Computed values

Ca8MgNiPtCd (Imm2), wavelength: 633, thickness: 10
functional: r2SCAN, for the best-conducting or the mean polarisation
energy of the lowest plasmon for the best-conducting or the mean polarisation: 9.81 eV

Mg3Zr4N7 (Cmmm), wavelength: 1064, thickness: 10
functional: PBEsol, for the best-conducting or the mean polarisation
energy of the lowest plasmon for the best-conducting or the mean polarisation: 1.30 eV

WSi (P-6m2, #187)
functional: r2SCAN, for the best-conducting or the mean polarisation
remark: above a zero of ε1 at 1.44 eV that is too damped to count
energy of the lowest plasmon for the best-conducting or the mean polarisation: 22.10 eV

Li8Cu3ZnGe4 (P-43m)
functional: r2SCAN+rVV10, for the best-conducting or the mean polarisation
energy of the lowest plasmon for the best-conducting or the mean polarisation: 2.13 eV

K2AgAu2 (Imm2, #44)
functional: r2SCAN+rVV10, for the best-conducting or the mean polarisation
remark: above a zero of ε1 at 1.10 eV that is too damped to count
energy of the lowest plasmon for the best-conducting or the mean polarisation: 6.27 eV

NaCl-type YTe
functional: r2SCAN+rVV10, for the best-conducting or the mean polarisation
remark: above a zero of ε1 at 2.34 eV that is too damped to count
energy of the lowest plasmon for the best-conducting or the mean polarisation: 16.10 eV